r2SCAN+rVV10 predicts that Na₂Ce₂US₆ in C2/m has a Na-site Vzz of -0.194 ×10²¹ V/m², a quadrupole asymmetry parameter for sodium of 0.34, a magnitude of e²qQ/h at the Na site of 0.488 MHz and a Na NQR frequency ν_NQR (highest line) of 0.249 MHz. r2SCAN + spin-orbit coupling predicts that CaTiS₃ in Pnma (remark: The undoped crystal's own electrons and holes change the coefficient by 10 μV/K or more up to 10¹⁸ per cm³ at 600 K and up to 10¹⁹ at 900 K, and the second set's often at heavier doping and lower temperature too. Those values, of which some even have their sign reversed, hang on the gap, and on giving electrons and holes the same relaxation time. r2SCAN usually makes a gap too narrow. HSE06 gives these bands a gap of 1.00 eV) has a S_undoped(300 K) of 14 μV K⁻¹. r2SCAN + spin-orbit coupling gives holes in HfAl₄C₄ in P-3m1 (remark: The undoped crystal's own electrons and holes change the coefficient by 10 μV/K or more up to 10²¹ per cm³ at 300 K, up to 10²¹ at 600 K and up to 10²¹ at 900 K, and the second set's often at heavier doping and lower temperature too. Those values, of which some even have their sign reversed, hang on the overlap, and on giving electrons and holes the same relaxation time. r2SCAN can close a real gap) a highest power factor normalised by the relaxation time at room temperature of 0.20 ×10¹⁰ W/(m K² s), a highest power factor normalised by the relaxation time at 600 K of 0.57 ×10¹⁰ W/(m K² s) and a highest power factor normalised by the relaxation time at 900 K of 0.91 ×10¹⁰ W/(m K² s). r²SCAN gives Mg₈Rh₄B in Fd-3m an energy of the lowest-lying plasmon of 12.44 eV. r²SCAN predicts that the 197Au Mössbauer spectrum of AuSbTeO6 in P-31c has a quadrupolar splitting for Au of -0.52 mm/s, an Au-site Vzz of -4.94 ×10²¹ V/m² and a quadrupole asymmetry parameter for gold of 0.00. r²SCAN predicts that NiHg₄ in Im-3m has a Hg-site Vzz of -43.6 ×10²¹ V/m², a quadrupole asymmetry parameter for mercury of 0.00, a magnitude of e²qQ/h at the Hg site of 408 MHz and a Hg NQR frequency ν_NQR (highest line) of 204 MHz. r²SCAN gives Au-197 Mossbauer data on CuAuAl₂ in Pmm2 a quadrupolar splitting for Au of -1.61 mm/s, an Au-site Vzz of -14.8 ×10²¹ V/m² and a quadrupole asymmetry parameter for gold of 0.42. r2SCAN + spin-orbit coupling gives MnRhZn in Cm a MCA constant of 0.59 MJ/m³ and a MAE of 0.15 meV per magnetic atom. r2SCAN+rVV10 predicts that Pt(111) on BaO-ended BaTiO3(001) (cubic perovskite structure) has an interfacial separation of 3.21 Å. r2SCAN+rVV10 predicts that P63/mmc ScAl3C3(0001) on Cm ScAl3N4(010) [wurtzite (11-20)] has an interface dipole Δ of -0.91 eV. r²SCAN predicts that a neutral platinum vacancy in L11 PtCu in R-3m (Pt-rich limit) (remark: ends as Cu on Pt's site beside a vacancy of Cu) has an E_form of 1.33 eV. r2SCAN + spin-orbit coupling predicts that AgFeP₂O₇ in P2₁/c has a m_orb(Fe) for M ∥ [1 0 0.37] of 0.015 μ_B and a m_orb(Fe) for M ∥ [−0.18 0 1] of 0.014 μ_B. r2SCAN+rVV10 gives Ir-193 Mossbauer data on NaIrCl₄ in C2/m a quadrupolar splitting for Ir of -3.45 mm/s, an Ir-site Vzz of -22.2 ×10²¹ V/m² and a quadrupole asymmetry parameter for iridium of 0.23. r²SCAN gives Mn₄AuZnN₂ in Amm2 an Au-site Vzz of 6.31 ×10²¹ V/m², a quadrupole asymmetry parameter for gold of 0.46, a magnitude of e²qQ/h at the Au site of 83.5 MHz and an Au NQR frequency ν_NQR (highest line) of 43.2 MHz. r²SCAN gives amorphous Te-Sb-Se (10 at.% Sb and 7 at.% Se, balance Te) a static k value of 35.319. r2SCAN + spin-orbit coupling predicts that conduction electrons in alpha-BaAl₂Ge₂ (remark: The undoped crystal's own electrons and holes change the coefficient by 10 μV/K or more up to 10²⁰ per cm³ at 300 K, up to 10²⁰ at 600 K and up to 10²⁰ at 900 K, and the second set's often at heavier doping and lower temperature too. Those values hang on the overlap, and on giving electrons and holes the same relaxation time. r2SCAN can close a real gap. HSE06 gives these bands no gap) has a Seebeck coefficient at room temperature and a carrier concentration of 1e+18 cm⁻³ of -7 μV K⁻¹. r2SCAN+rVV10 shifted to the HSE06 gap predicts that C₂₄H₁₈Cl₂N₄O₂ in P-1 has a direct optical absorption coefficient α at λ = 589 nm of 12 per μm. r2SCAN+rVV10 with HSE06 band edges gives PZT 50/50 (100) [perovskite (110)] covered by SrCuAs (10-12) (remark: this method missed its lab check) a conduction band offset (film relative to the substrate) of -0.17 eV. r²SCAN predicts that La₂RhPt in Amm2 has a Pt-site Vzz of 18.0 ×10²¹ V/m² and a quadrupole asymmetry parameter for platinum of 0.27. r²SCAN gives Mg₈IrGa₂ in C2/m an Ir-site Vzz of -11.1 ×10²¹ V/m², a quadrupole asymmetry parameter for iridium of 0.17, a magnitude of e²qQ/h at the Ir site of 219 MHz and an Ir NQR frequency ν_NQR (highest line) of 110 MHz. r2SCAN with HSE06 band edges gives a hafnium-on-indium substitution in ZnInGaO₄ in R3m (at the defect's most favorable μ limit) (remark: further charges may be stable) a charge-state +1 formation energy (EF at the VB maximum) of -2.31 eV and a charge-state 0 formation energy (EF at the VB maximum) of 0.67 eV. r²SCAN predicts that ordered Ba₀.₄Sr₀.₄Ca₀.₂TiO₃ in Pm has an αh of 3.36 and a polaronic binding energy of a hole of 267 meV. r2SCAN with HSE06 band edges gives a tungsten-on-tantalum substitution in LaTa₃O₉ in C2/m (lattice site 4i, frac. coords [0.25, 0, 0.73]) (remark: further charges may be stable) a zero-phonon line energy E_ZPL for capture of a hole by the defect with charge 0 of 3.21 eV, a relaxation energy for hole capture in charge state 0 of 0.80 eV, a mean phonon energy of the q → q + 1 hole-capture transition with q = 0 of 91 meV, a lower-bound estimate of the Huang–Rhys parameter S for hole trapping in charge state 0 of 8.8, a ΔEb (classical, nonradiative hole capture, q = 0) of 1.79 eV and a PL peak position for radiative hole capture by the 0 charge state of 2.40 eV. r²SCAN predicts that AuSn in Cmcm has an Au-site Vzz of 3.14 ×10²¹ V/m², a quadrupole asymmetry parameter for gold of 0.22, a magnitude of e²qQ/h at the Au site of 41.6 MHz and an Au NQR frequency ν_NQR (highest line) of 21.0 MHz. r²SCAN gives La₃AuO₆ in P2/m (at T = 300 K) a 50% thermal conductivity accumulation frequency at 100 nm grain size of 87 cm-1 and a 90% thermal conductivity accumulation frequency at 100 nm grain size of 421 cm-1. r2SCAN+rVV10 predicts that vacancy-ordered double perovskite Rb₂RuCl₆ has an average net Bader charge per Rb atom of 0.88 e, an average net Bader charge per Ru atom of 1.42 e and an average net Bader charge per Cl atom of -0.53 e. r2SCAN + spin-orbit coupling predicts that holes in CdZn4S5 in P3m1 has a Seebeck coefficient at 900 K and a carrier concentration of 1e+18 cm⁻³ of 638 μV K⁻¹, a Seebeck coefficient at 900 K and a carrier concentration of 1e+19 cm⁻³ of 440 μV K⁻¹, a Seebeck coefficient at 900 K and a carrier concentration of 1e+20 cm⁻³ of 245 μV K⁻¹ and a Seebeck coefficient at 900 K and a carrier concentration of 1e+21 cm⁻³ of 105 μV K⁻¹. r2SCAN+rVV10 gives Au-197 Mossbauer data on NaAuCl₆ in C2/m a quadrupolar splitting for Au of 0.24 mm/s, an Au-site Vzz of 2.22 ×10²¹ V/m² and a quadrupole asymmetry parameter for gold of 0.32. r²SCAN predicts that SrCaZn in P4/nmm has a N(EF) of 0.59 per eV per atom and a bare Sommerfeld coefficient of 4.14 mJ/(mol K²). r2SCAN+rVV10 predicts that La₂N in R-3m has a number of 5d electrons per lanthanum atom in filled states of 1.8, a lanthanum 5d band centre (filled states only, Fermi level at zero) of -1.85 eV, a number of 4f electrons per lanthanum atom in filled states of 0.2, a lanthanum 4f band centre (filled states only, Fermi level at zero) of -2.05 eV, a number of 2p electrons per nitrogen atom in filled states of 3.8 and a nitrogen 2p band centre (filled states only, Fermi level at zero) of -3.32 eV. r2SCAN + spin-orbit coupling predicts that Fe₂PtGa in P4/mmm has an orbital contribution to the Fe magnetic moment with spins oriented along the c axis of 0.058 μ_B, an orbital contribution to the Pt magnetic moment with spins oriented along the c axis of 0.021 μ_B and an orbital moment μL of Fe with magnetisation parallel to [110] of 0.066 μ_B. r2SCAN + spin-orbit coupling gives electrons in BaCaSn in Pnma (remark: The undoped crystal's own electrons and holes change the coefficient by 10 μV/K or more up to 10¹⁸ per cm³ at 600 K and up to 10¹⁹ at 900 K, and the second set's often at heavier doping and lower temperature too. Those values hang on the gap, and on giving electrons and holes the same relaxation time. r2SCAN usually makes a gap too narrow. HSE06 gives these bands a gap of 0.57 eV) a highest power factor normalised by the relaxation time at room temperature of 7.2 ×10¹⁰ W/(m K² s) and a highest power factor normalised by the relaxation time at 600 K of 15 ×10¹⁰ W/(m K² s).